Simulation summary

We ran DFT (PBE) on monoclinic Ni2ZnPt3 in #12 and found that its average nearest-neighbor distance around Zn (CN = 12) is 2.707 Å and its average nearest-neighbor distance around Ni (CN = 12) is 2.689 Å.